- ordered Mg0.75Zn0.25O (space group R-3m, no. 166), (11-20) slab, 4.5 Å film: GGA-PBE (remark: doubtful: it includes the strain energy of another functional's geometry) surface energy 2.20 J m-2